Simulation summary

| Formula | Symmetry | Case | Functional | Result |
|---|---|---|---|---|
| Ni2NH | P-4m2 | at a pressure of 16 GPa | BLYP | mean Fermi velocity 1.733 10⁵ m/s |
| GaInSe2 | P-6m2 | - | PBE+D3(BJ) | lattice constant a 3.895 Å; lattice constant c 16.37 Å; density 5.290 g/cm³; mean distance to the nearest neighbour 2.557 Å |